First-principles data

PET-MAD-S 1.6 (machine-learned potential) predicts that the (100) surface of Y2Sc2CSb2 (I4/mmm) (4.4 Å film) has a surface energy γ of 1.15 J/m^2.
GGA-PBEsol predicts that the (10-10) face of Zr6ZnSb2 (P-62m, No. 189) (19.8 Å film) has a work function of 3.76 eV.
r2SCAN+rVV10 predicts that the (001) surface of Hf2CoNi6 (C2/m) (17.8 Å film) has a work function of 4.97 eV.
WC gives Ca9Ag18Cd2Ga16 (I4mm, No. 107) (close pair) (remark: doubtful: it includes the strain energy of another functional's geometry) a defect–defect interaction energy (negative if attractive) of -0.050 eV.